DFT results

formula, system, functional, remark, result
reaction AlCpI* → AlI* + (Cp)* on Al/Ni-terminated NiAl(110), -, RPBE//rev-vdW-DF2, the saddle has no imaginary mode on a rigid slab, Ea from the adsorbed reactant 0.97 eV
bare W(110) surface, "Si atom (in C6H15NSi; bonded to 2 H and N, and to 3 W of the surface) of reacted SiH3(NiPr2) (split into C6H16NSi (on W) and H (on W)), θ = 0.88 nm⁻²", PBEsol ΔSCF on r2SCAN+rVV10 geometries, "its lab check passed, but had no case like this; other products may be lower", Fermi-referenced Si 2p3/2 XPS binding energy calibrated to a single measured peak 100.41 eV
gaseous AlCl(OH2), name: aquachloroaluminium, ωB97X-D3(BJ), -, zero-point vibrational energy (ZPVE) 0.687 eV; lowest normal-mode frequency (harmonic) 149 cm^-1; highest ν_harm 3915 cm^-1
the reaction CH3C(O)2CHC(CH2)O* + O* → CH3C(O)2CHC(CH)O* + OH* on Ru(10-15), -, r2SCAN+rVV10//rev-vdW-DF2, not checked against measurements, ΔE_rxn (species adsorbed separately) 0.89 eV